[transition-state theory on rev-vdW-DF2//r2SCAN+rVV10] a-SiO2 with an OH site density of 4.1 sites/nm², reaction O-[C3H9Si]* + InCp → O-In* + [C3H9Si]C5H5 (InCp = (cyclopentadienyl)indium) at a full inhibitor layer of (dimethylamino)trimethylsilane (bound by SiMe3(NMe2) + H* → SiC3H9* + C2H7N; 2.8 per nm²), 1.45 nm² supercell, gas pressure 10 Pa (remark: not checked against measurements; one patch of a glass that a learned potential made; the slab has a lower form; with estimated vibrations): log10(net TOF / s⁻¹) at 150 °C, without competing reactions = -24.0, log10(net TOF / s⁻¹) at 250 °C, without competing reactions = -19.2, log10(net TOF / s⁻¹) at 350 °C, without competing reactions = -16.0
[transition-state theory on r2SCAN+rVV10] bare W(110), reaction nPrCOOH → C4H7O* + O* + H* (in which further bonds part too; nPrCOOH = butanoic acid), 1.13 nm² cell, gas at 10 Pa (remark: this method missed its lab check on sticking probabilities; other bonds change too; the adsorbed molecule has a nearly broken bond; with estimated vibrations): log10(net TOF / s⁻¹) at 150 °C, without competing reactions = 4.4, log10(net TOF / s⁻¹) at 250 °C, without competing reactions = 4.4, log10(net TOF / s⁻¹) at 350 °C, without competing reactions = 4.4, log10(net TOF / s⁻¹) at 450 °C, without competing reactions = 4.3
[transition-state theory on rev-vdW-DF2//r2SCAN+rVV10] β-Si3N4(0001) with 6.0 Cl and 6.0 NH per nm², reaction Cl* + aniline → NHPh* + HCl, 1.50 nm² cell, gas at 10 Pa (remark: this method missed its lab check on sticking probabilities): log10(net TOF / s⁻¹) at 150 °C, without competing reactions = -18.2, log10(net TOF / s⁻¹) at 250 °C, without competing reactions = -15.1, log10(net TOF / s⁻¹) at 350 °C, without competing reactions = -12.9, log10(net TOF / s⁻¹) at 450 °C, without competing reactions = -11.3